Calculated properties

cubic Ba4BiSn3O12 (Im-3m, No. 229); r2SCAN; closest Sn–O contact distance: 2.03 Å; closest Bi–O contact distance: 2.16 Å; closest Ba–O contact distance: 2.97 Å
Pt2MnAl (I4/mmm); r2SCAN; closest Pt–Al contact distance: 2.68 Å; closest Pt–Mn contact distance: 2.68 Å
cubic KYB12 (Fm-3m, No. 225); r2SCAN; closest B–B contact distance: 1.68 Å; closest K–B contact distance: 3.05 Å; closest Y–B contact distance: 3.05 Å
orthorhombic W3O7F (Cmmm, No. 65); r2SCAN+U; closest W–O contact distance: 1.90 Å; closest W–F contact distance: 2.14 Å